When V₇Cr₆ (space group No. 166) (biaxial ε∥ = +3%, (0001) plane) is calculated with r2SCAN meta-GGA, the strain normal to the (0001) plane is -3.200 %.
When Nb4InGaC2 (space group P-6m2) (-1.6% biaxial strain in the (0001) plane) is calculated with r2SCAN meta-GGA, the strain normal to the (0001) plane is 1.411 %.
When ordered HgS₀.₂Se₀.₂Te₀.₆ (space group No. 160) (biaxial ε∥ = -0.8%, (0001) plane) is calculated with r2SCAN meta-GGA, the strain normal to the (0001) plane is 0.680 %.
When SrLu₂HfO₆ (space group No. 148) (biaxial ε∥ = +1%, (0001) plane) is calculated with HSE06 hybrid DFT, the strain normal to the (0001) plane is -0.555 %.
We ran HSE06 hybrid DFT on ordered Ga₀.₂₅Al₀.₇₅Sb₀.₂₅As₀.₇₅ (space group No. 156) (biaxial ε∥ = +1.2%, (0001) plane) and found that its strain normal to the (0001) plane is -0.502 %.
When CuGaSi2O6 (space group R3) (+1% biaxial strain in the (0001) plane) is calculated with HSE06 hybrid DFT, the strain normal to the (0001) plane is -0.618 %.
When ordered In₀.₇₅Ga₀.₂₅Te₀.₅Se₀.₅ (space group No. 160) (biaxial ε∥ = -2.4%, (0001) plane) is calculated with HSE06+D3, the strain normal to the (0001) plane is 1.232 %.
We ran r2SCAN meta-GGA on ordered In₀.₆₂₅Al₀.₃₇₅P₀.₅Sb₀.₅ (space group No. 160) (biaxial ε∥ = +0.8%, (0001) plane) and found that its strain normal to the (0001) plane is -0.435 %.
When Ba4ZrTaRu2O12 (space group R-3m) (+1% biaxial strain in the (0001) plane) is calculated with r2SCAN meta-GGA, the strain normal to the (0001) plane is -0.695 %.
When Na4CdAs2 (space group R-3m) (-1.2% biaxial strain in the (0001) plane) is calculated with HSE06 hybrid DFT, the strain normal to the (0001) plane is 0.383 %.
We ran r2SCAN meta-GGA on KAgCl3 (space group R-3c) (-1.6% biaxial strain in the (0001) plane) and found that its strain normal to the (0001) plane is 2.099 %.
When TiZrTaSe6 (space group P3m1) (-3% biaxial strain in the (0001) plane) is calculated with r2SCAN+rVV10, the strain normal to the (0001) plane is 1.570 %.
We ran r2SCAN meta-GGA on YRu₃AlSn (space group No. 194) (biaxial ε∥ = +2.4%, (0001) plane) and found that its strain normal to the (0001) plane is -1.659 %.
We ran HSE06 hybrid DFT on ordered Mg₀.₂₅Hg₀.₇₅S (space group No. 160) (biaxial ε∥ = +0.8%, (0001) plane) and found that its strain normal to the (0001) plane is -0.670 %.
When Rh3Pb2S2 (space group R-3m) (-0.8% biaxial strain in the (0001) plane) is calculated with r2SCAN meta-GGA, the strain normal to the (0001) plane is 0.745 %.
We ran r2SCAN meta-GGA on Zr₃Ta₄C₇ (space group No. 160) (biaxial ε∥ = -4.5%, (0001) plane) and found that its strain normal to the (0001) plane is 2.875 %.
We ran r2SCAN meta-GGA on Pb₇S₃Se₃Te (space group No. 160) (biaxial ε∥ = +2%, (0001) plane) and found that its strain normal to the (0001) plane is -2.095 %.
When Fe₅Co₂Pt (space group No. 160) (biaxial ε∥ = +3%, (0001) plane) is calculated with DFT (PBEsol), the strain normal to the (0001) plane is -1.694 %.
When In3Al2As2Sb3 (space group R3m) (-3% biaxial strain in the (0001) plane) is calculated with r2SCAN meta-GGA, the strain normal to the (0001) plane is 1.709 %.
When Ir₃Si₂ (space group No. 164) (biaxial ε∥ = +1%, (0001) plane) is calculated with r2SCAN meta-GGA, the strain normal to the (0001) plane is -1.338 %.
We ran r2SCAN meta-GGA on HfNi₆Ge₆ (space group No. 191) (biaxial ε∥ = -0.75%, (0001) plane) and found that its strain normal to the (0001) plane is 0.394 %.
We ran r2SCAN+D3(BJ) on ordered Hf₀.₇₅Zr₀.₂₅S₁.₂₅Te₀.₇₅ (space group No. 156) (biaxial ε∥ = +1.6%, (0001) plane) and found that its strain normal to the (0001) plane is -0.876 %.
When LaCuO₃ (space group No. 167) (biaxial ε∥ = +1%, (0001) plane) is calculated with r2SCAN meta-GGA, the strain normal to the (0001) plane is -0.828 %.
We ran r2SCAN+D3(BJ) on Sn5SSe5Te4 (space group P3m1) (-2% biaxial strain in the (0001) plane) and found that its strain normal to the (0001) plane is 1.754 %.
When SnGeTe₃ (space group No. 162) (biaxial ε∥ = -3%, (0001) plane) is calculated with r2SCAN+rVV10, the strain normal to the (0001) plane is 3.088 %.
We ran HSE06+D3 on InGaSSe (space group R3m) (+1.6% biaxial strain in the (0001) plane) and found that its strain normal to the (0001) plane is -0.835 %.
We ran r2SCAN meta-GGA on Mg₂Sc₂Pt₃ (space group No. 166) (biaxial ε∥ = -3%, (0001) plane) and found that its strain normal to the (0001) plane is 3.471 %.
When NiTi (space group P-3) (-1% biaxial strain in the (0001) plane) is calculated with r2SCAN meta-GGA, the strain normal to the (0001) plane is 1.383 %.
When LiYbAg2Sb2 (space group P-3m1) (+1.5% biaxial strain in the (0001) plane) is calculated with r2SCAN meta-GGA, the strain normal to the (0001) plane is -1.291 %.
When NbW₂Mo₃Co₇ (space group No. 160) (biaxial ε∥ = -1.2%, (0001) plane) is calculated with r2SCAN meta-GGA, the strain normal to the (0001) plane is 0.887 %.
When Cu₂Al₅ (space group No. 166) (biaxial ε∥ = +0.8%, (0001) plane) is calculated with r2SCAN meta-GGA, the strain normal to the (0001) plane is -0.462 %.
We ran r2SCAN meta-GGA on InMgSb (space group R3m) (-1.2% biaxial strain in the (0001) plane) and found that its strain normal to the (0001) plane is 1.267 %.